DFT results

## Bi2RuTiO6 (space group R-3m, No. 166), 1.5 GPa
mBJ results
calculated band gap: 0.3 eV

## GaSbO4 (space group C2/m, No. 12), under +1.5% shear between [010] and [001]
HSE06 hybrid DFT results
calculated band gap: 3.2 eV

## VCoGe (space group Pnma), +1% biaxial strain in the (100) plane
DFT (PBEsol) results
calculated band gap: 0.0 eV

## HfSSe (space group P6_3mc, No. 186), [1-100] axis strained by +1.5%, remaining dimensions unchanged
HSE06 hybrid DFT results
calculated band gap: 1.7 eV